five-coordinate site of GaF$_3$(01$\bar{1}$2), top Ga atom (originally bonded to 5 F) carrying 1 DME (DME = 1,2-dimethoxyethane), 2.01 nm² cell | r²SCAN+rVV10 | Bader charge of the Ga atom 2.23 e | overall QTAIM (Bader) charge of the ligands 0.23 e | outward displacement of the Ga atom 0.26 Å | shortest bond distance from the Ga atom to the surface 1.87 Å | number of bonds anchoring the gallium atom to the surface that remain 5